Formula  Space group  System  Theory  Remark  Result
scheelite-type GdO4V  -  Cl substitutional on O, 1 out of 16  optPBE-vdW  -  M_tot per cell 29 Bohr magnetons; max. atomic spin moment ms 6.778 Bohr magnetons
Br2OSr2  Ibam, #72  Cl substitutional on O, 1 out of 6  r2SCAN  -  lattice constant a 7.169 Å; unit-cell parameter b 12.15 Å; cell length c 6.590 Å; average bond length at the dopant site (4 nearest neighbors) 2.882 Å; relative change in mean atomic volume 4.330 %
AgCu6  R-3, #148  (11-20) facet, 3.4 Å thin film  HSE06  -  calculated band-gap energy 0.00 eV
ordered Ga0.8Al0.2P0.4As0.6  Imm2, #44  Bi substitutional on As (site 2 of 3), 1 out of 15  PET-MAD-S 1.6+D3(BJ) (machine-learned potential)  -  substitution energy 1.63 eV
ordered In0.5Ga0.5S0.5Se0.5  Cm, #8  freestanding sheet, 1 monolayer  rev-vdW-DF2  -  me* 0.32 m0
MgCr2Te4  I41/amd  Ti substituting for Cr, 1 in 8  r2SCAN  -  M_tot per cell 22 Bohr magnetons; max. atomic spin moment ms 3.296 Bohr magnetons
Co4Fe2Ni2Pt  C2/m, #12  -  EAM (force field)  -  bulk modulus 174 GPa
Ag3F2S  Immm, #71  (010) facet, 7.3 Å thin film  optB88-vdW  -  E_vac − EF 5.44 eV
AgErTe2  P-421m, #113  -  PBEsol  doubtful  cell length c 4.736 Å
Al8C3N4  R-3m, #166  S substitutional on N (site 2 of 2), 1 out of 12  MACE-MPA-0 (machine-learned potential)  -  substitution energy 2.22 eV
InMgN3Si  Cc, #9  -  PBEsol  -  calculated width of the largest electronic gap close to EF 2.038 eV; calculated ε(lowest unoccupied) − ε(highest occupied) 2.038 eV
ordered Mg0.5Zn0.5SnAs2  I-4, #82  -  r2SCAN  -  calculated width of the largest electronic gap close to EF 0.596 eV; calculated ε(lowest unoccupied) − ε(highest occupied) 0.596 eV
SZn  P3m1, #156  As substitutional on Zn (site 1 of 8), 1 out of 24  HSE06  doubtful: the run may have ended in a false, metastable or unconverged electronic or spin state  calculated ε(lowest unoccupied) − ε(highest occupied) 0.496 eV
AlNb2Sb3  P-4m2, #115  neutral Al-on-Sb antisite defect (8-fold site), pure-element reservoirs, 24-atom supercell  LDA  doubtful: it includes the strain energy of another functional's geometry  defect formation energy 0.16 eV
BaS3V  -  (110)-oriented slab, ~11 Å thick, outermost S replaced by O  HSE06  -  max. atomic spin moment ms 1.022 Bohr magnetons
Co6P6Ti2Zr  Fmmm, #69  -  SevenNet-0 (machine-learned potential)  -  ω_max(Γ) of the simulation cell 508.5 1/cm; formation energy referenced to the I4/mmm phases of ZrCo2P2 and TiCo2P2 3.588 meV/atom
Ba3LiNb2O9  P-3m1, #164  neutral vacant Ba site (site 1 of 2), 45-atom simulation cell  r2SCAN  -  N(E) within ~0.4 eV of EF 0.731 states/eV per atom
BiNbO4  I41/a, #88  neutral vacant Nb site, 24-atom simulation cell  r2SCAN  -  average nearest-neighbor outward relaxation at the defect site 0.765 Å; greatest distance moved by any host atom 0.933 Å
Au2Cu8Ge  -  (100) film, about 13 Å thick (on the ordered crystal's own axes)  HSE06  -  calculated band-gap energy 0.00 eV
As2FeP2Ru3Y2  C2, #5  -  PBEsol+DMFT  -  calculated band-gap energy 0.00 eV
TlPS3  Immm  (110) surface, 5.1 Å film  HISS  -  ionization potential 6.67 eV
Co3Fe2Pt5  P4/mmm, #123  -  PET-OMat-S (machine-learned potential)  -  wavenumber of the lowest-lying optical phonon at the Brillouin zone centre (negative if imaginary) 43.71 1/cm
K6O2Se  P-31m  (11-20) surface, 3.4 Å film  PBEsol  -  conduction band minimum below the vacuum level 1.48 eV
CoO2Pt  R-3m, #166  -  HSEsol  -  N(E) within ~0.4 eV of EF 0.090 states/eV per atom